DFT results

At the MACE-MPA-0 (machine-learned potential) level, a neutral missing Au atom (VAu) (next to 4 Cd and 8 Ni) in Ni3Au2Cd3 (space group Pmmm) (32-atom supercell, referenced to the pure elements) shows an E_form of 1.00 eV. According to DFT-PBEsol, P substituting for B in Ni2B (space group I4/mcm) (1 in 8) has a substitution energy E_sub of -0.16 eV. At the PBE+D3(BJ) level, Mg7ZnO8 (space group P2/m) shows a computed largest energy gap near the Fermi level of 3.942 eV and a computed highest occupied to lowest unoccupied eigenvalue gap of 3.942 eV. According to DFT-PBE, a film, in (110) orientation, of ZnO (around 10 angstroms thick, outermost zinc swapped out for nickel) has an E_vac − E_CBM of 5.00 eV. At the DFT-r2SCAN level, a film, in (100) orientation, of IrCo2Ni (~10 Å slab cut parallel to {100} of the tetragonal parent structure, with Al occupying the outermost Co sites) shows a magnetic moment per atom of 0.99 Bohr magnetons per atom. According to PET-OMat-S (machine-learned potential), Ga3Sn (space group Cm) has a bulk modulus B_0 of 42 GPa. According to revPBE+D3(BJ), AgTe2Se (space group I4/mmm) has a heat of formation of -0.02 eV/atom. According to DFT-r2SCAN, substitutional Ga on the Ge site (GaGe) (next to 6 Ag and 3 Sc) in ScAgGe (space group P31m) (1/18 substitution) has a D(E) averaged from about 0.4 eV below to about 0.4 eV above E_F of 0.224 states/eV per atom. According to DFT (LDA), substitutional As on the S site (As_S) in VMoS2Te2 (space group P-6m2) (25% As-doped) has a cell spin magnetic moment of 0.006 μ_B and a maximum local spin moment of 0.004 μ_B. At the WC level, neutral Cu at an interstitial site (Cu_i) in Si (54-atom supercell, referenced to the pure elements) (remark: doubtful: it includes the strain energy of another functional's geometry) shows an E_form of 1.37 eV. According to DFT-PBEsol, As substituting for Se (site 1 of 3) in La3CuGeSe7 (space group P63) (1 in 14) has a unit-cell parameter a of 10.60 Å, a unit cell dimension c of 6.102 Å, an average distance from the impurity site to its closest neighbour of 2.326 Å and a ΔV_atom/V_atom of -0.350 %. At the DFT-PBE level, substitutional Zn on the Sc site (ZnSc) (site 2 of 2) in CdSc2S4 (space group I-4) (1/10 substitution) shows a cell spin magnetic moment of 0.998 μ_B and a maximum local spin moment of 0.092 μ_B.